Al2RbZn2 [I4/mmm] by PET-OMat-S (machine-learned potential) (remark: doubtful: it relaxed to a cell whose proportions differ from the given one's by over 8%) -> elastic modulus C11 57.61 GPa, elastic modulus C12 7.10 GPa, elastic modulus C13 28.59 GPa, elastic modulus C33 43.89 GPa, elastic modulus C44 -3.79 GPa
CdMoO6Si [P312] by vdW-DF-C09 -> formation energy -2.3 eV per atom